First-principles data

Within r2SCAN meta-GGA, Cl occupying a Ru site at the coincidence-site-lattice Σ9 (221)[1-10] symmetric tilt boundary in CsCl-type RuAl (replacing the most tightly squeezed ruthenium atom, one solute atom for every 0.80 nm²) (remark: not checked against measurements; the solute relaxes over 1 Å off that site) is found to have a solute binding energy relative to a substitutional site in bulk RuAl, negative if bound of -1.05 eV.